First-principles data

FeAlGe in P4/nmm | GAM | density of states within about 0.4 eV of the Fermi energy: 0.708 states/eV per atom
Ba2AuGa3Ge4 in P-4m2 | r²SCAN | density of states within about 0.4 eV of the Fermi energy: 0.310 states/eV per atom